According to PBE, monoclinic WO3 in P21/c (+4.5% biaxial strain in the (001) plane, other dimensions held) (remark: doubtful) has a hole mass (harmonic mean over directions) of 1.938 m_e. At the PBE+D3 level, Al₄PSb₃ in Pmm2 (ε_biax = +2% in the (001) plane, all other strains zero) (remark: doubtful) shows a hole mass (harmonic mean over directions) of 0.357 m_e. At the AM05 level, lead-tin yellow type I (Pb₂SnO₄) in P4₂/mbc (remark: doubtful) shows a hole mass (harmonic mean over directions) of 1.391 m_e. According to r²SCAN, SnWO₅ (tin tungsten oxide) in I4mm (remark: doubtful) has a hole mass (harmonic mean over directions) of 1.535 m_e.